| compound | space group | case | theory | remark | result |
|---|---|---|---|---|---|
| monoclinic BaIn2O4 | P2/c | - | DFT-r2SCAN | - | ΔHf -2.15 eV/atom |
| Pt/Ru(0001), 150 °C, 10000 Pa | - | - | RPBE | - | minimum energy change for swapping with a second-layer atom 0.93 eV; O + H barrier height 0.73 eV; activation barrier for OH + H 0.31 eV |
| tetragonal LuNiBC | P4/nmm | - | DFT-r2SCAN | - | net magnetic moment μ 0.00 μB per atom |
| rhombohedral Cu2Mg3S4 | R-3m | - | DFT-r2SCAN | - | cell volume per atom 16.4 A^3/atom |
| tetragonal BaY3Pb2 | P4/nmm | (001) face | DFT-PBE | - | E_surf 0.22 J/m^2 |
| sulvanite-type copper tantalum telluride | - | - | DFT-HSE06 | - | theoretical Eg^dir 2.26 eV |
| orthorhombic CaPtGe | Pnma | (101) face | DFT-r2SCAN | - | E_surf 0.79 J/m^2 |
| cubic NaPaIr2 | Fm-3m | - | DFT-r2SCAN | - | net magnetic moment μ 0.00 μB per atom |
| La4NiBe | Amm2 | - | DFT-r2SCAN | - | theoretical density 5.95 g/cc; cohesion energy 4.07 eV/atom; total DOS at the Fermi energy 0.92 per eV per atom |
| tetragonal UO2(O2) (uranyl peroxide) | I4/mmm | - | r²SCAN+rVV10 | - | ΔHf -1.91 eV/atom |
| TlBi2CuS4 | P2/m | - | DFT-r2SCAN | - | ΔHf -0.40 eV/atom |
| Bi in the Cu matrix at +0.4 GPa and a temperature of 200 °C | - | - | LDA | positive pressure is hydrostatic tension | binding energy of the solute–vacancy pair 0.786 eV; exchange barrier Eex 0.221 eV; Ea for solute diffusion 1.40 eV; log₁₀[D_solute/(cm² s⁻¹)] -16.99 |
| H2N–Si–O–Si(O)–H dimers | - | - | DFT-PBE | - | energy cost of strain and steric crowding 0.63 eV per dimer |
| 10^17 cm⁻³ Ga-doped 4H-SiC from growth at 1425 °C and anion share 0.8 | - | - | HSE06 defect energies in mass action | - | supersaturation in energy terms -0.551 eV |
| Sc2ZrNi2 | R-3 | - | DFT-r2SCAN | - | ΔHf -0.33 eV/atom |
| hexagonal CaBeSi | P6_3/mmc | (0001) face | DFT-r2SCAN | - | work function φ 1.67 eV |